DFT results

NdMnO4 (I41/amd) by r2SCAN+U → V/N 14.3 Å³ per atom